Q: What does ωB97M-V/SMD//B3LYP-D4 give for the second TS for breaking the Si-Si bond of SiH(SiH3)2-SiH3 (model cluster for silicon) by HF2⁻ in water (no further explicit waters, etchant at 1 mol/L, direct path with no adduct; at this point: H transfer)?
A: The WBI(Si–Si_leaving) is 0.04, the partial charge on the central Si from IAO population analysis is 0.70 e and the IAO charge on the leaving Si is 0.05 e.